First-principles data

Crystal  Theory  Remark  Result
gas-phase dissociation Zr(allyl)Cl3⁺ → ZrCl3⁺ + allyl  ωB97M-V//ωB97X-D3(BJ)  not checked against measurements  dissociation energy at 0 K 2.14 eV
step in which adsorbed CH3OH and adsorbed O react to give adsorbed CH3O and adsorbed OH on Mo(110)  harmonic transition-state theory on r2SCAN+rVV10//rev-vdW-DF2  the same calculation in rev-vdW-DF2 missed its lab check on barriers  log10 of the reverse rate constant in s⁻¹ at 300 °C, per site at unit coverages 7.8